Calculations on Sc4CuAgGa6 (Fmm2, no. 42) with HSE06 hybrid DFT (remark: doubtful: the cell and its end members may not have kept one structure) yield a ΔH_mix relative to Sc2CuGa3 (Pmm2) and Sc2AgGa3 (Pmm2) of 3.079 meV atom⁻¹.